Computed values

C₄H₁₀Br₂CuN₁₀ [P-1, #2], under an applied pressure of 8 GPa by PBEsol+SOC -> max. atomic spin moment ms 0.496 μ_B, magnitude of the largest atomic orbital magnetic moment 0.018 μ_B
ScCoBC [Pm, #6], Pm chemical order, 33% hetero-pairs by r2SCAN meta-GGA -> E_f -0.36 eV per atom
SrRh₂O₆ [P-31m, #162] by MACE-MPA-0 (machine-learned potential) -> E_f -1.33 eV per atom
TiTaSTe₃ [P3m1, #156] by r²SCAN+D3(BJ) -> E_f -0.78 eV per atom
TaMo₃ [Immm, #71], -1% [001] uniaxial strain by optB88-vdW -> theoretical VBM–CBM gap 0.00 eV
SnS₂, 2D sheet by HSE06@PBE -> CBM depth below vacuum 4.94 eV
Ag₅Al₂ [I4/mmm, #139], under an applied pressure of 5 GPa by r²SCAN+SOC -> theoretical VBM–CBM gap 0.00 eV
CdLaAu₂Zn₂ [P-3m1, #164], +1.5% [11-20] uniaxial strain by SevenNet-0 (machine-learned potential) -> strain energy 0.772 meV per atom, stress along the uniaxial loading direction (positive for tension) 0.781 GPa
AuZn5 [F-43m] by AM05 -> DOS near EF (about ±0.2 eV) 0.331 states/eV per atom, relative total energy (Cmmm phase taken as zero) 68.10 meV per atom
MnPdSb₄ [P2/m, #10], 90° spin-spiral state by DFT (PBEsol) -> theoretical VBM–CBM gap 0.00 eV
BaSrCuP₂ [Cmc2₁, #36], +2% (001) biaxial strain by PET-OMAD-S (machine-learned potential) -> strain energy 4.704 meV per atom, average in-plane stress (σxx + σyy)/2 (tensile > 0) 1.197 GPa
Rb₃NbO₄ [I-42m, #121], +4.5% biaxial strain in (100), no Poisson relaxation by DFT (PBEsol) -> strain energy 17.73 meV per atom, average in-plane stress (σxx + σyy)/2 (tensile > 0) 2.463 GPa
CdZnSeTe [R3m], on the lattice of MgZnSeTe by PBEsol0 -> theoretical Eg^dir 1.452 eV
TiTaO₄ [I-4m2, #119] by r2SCAN meta-GGA -> volume per atom 12.6 Å^3/atom
Nb₂Os [P-3m1, #164] by OFR2 -> volume per atom 16.2 Å^3/atom
PdAu4Ag3 [I4/mmm] by PBEsol+DMFT -> theoretical VBM–CBM gap 0.00 eV
Au₅Cu₃ [P4/mmm, #123] by r²SCAN+SOC -> DOS near EF (about ±0.2 eV) 0.260 states/eV per atom
HfTiGe₂O₈ [I-4, #82], -0.8% (001) biaxial strain by r2SCAN meta-GGA -> ε⊥ (normal to the (001) plane) 0.752 %
AuRhO2 [R-3m] by BLYP -> volume per atom 13.8 Å^3/atom
CaCoS₂O₈ [C2/m, #12], +1% strain along [100], no Poisson relaxation by DFT (PBEsol) -> max. atomic spin moment ms 2.610 μ_B, strain energy 0.101 meV per atom, stress along the uniaxial loading direction (positive for tension) 0.867 GPa
WFe₂Zn [P4/mmm, #123] by WC -> total magnetic moment per atom 0.61 μ_B/atom
Re₃HfS₄Te₄ [R3m, #160] by r2SCAN meta-GGA -> volume per atom 23.1 Å^3/atom
CoPd₂Ni₄ [R3m, #160] by EAM (force field) -> second-order elastic constant C44 51.21 GPa, ν (Hill average) 0.333, longitudinal wave velocity of the polycrystalline aggregate 4.859 km/s, S-wave velocity of the polycrystalline material 2.432 km/s, elastic-constant Debye temperature TD 351.8 K
Ag₂NiSiTe₄ [I-42m, #121] by MACE-MPA-0 (machine-learned potential) -> polycrystalline shear modulus in the Voigt-Reuss-Hill approximation 13.84 GPa, Young's modulus (Voigt–Reuss–Hill average) 37.66 GPa, second-order elastic constant C11 55.65 GPa, second-order elastic constant C12 38.30 GPa, second-order elastic constant C13 39.69 GPa, second-order elastic constant C33 59.45 GPa